Calculated properties

Q: What does rev-vdW-DF2//r²SCAN+rVV10 give for NH2 adsorbed on bare GaP(110) (coverage 0.80 per nm², intact) (remark: the same calculation in r2SCAN+rVV10 missed its lab check)?
A: The E_ad (negative values indicate attraction to the surface) is -1.84 eV.

Q: What does r²SCAN+rVV10//rev-vdW-DF2 give for (CH₃)₂NNH₂ adsorbed on Ru(0001) already carrying 9.8 O adatoms per square nanometre (simulation cell of 1.02 nm² in the surface plane) (remark: the same calculation in rev-vdW-DF2 missed its lab check on clean surfaces)?
A: The adsorption energy, with more negative values meaning stronger binding is -2.36 eV and the weakening of adsorption relative to the clean surface (positive if weaker) is -0.30 eV.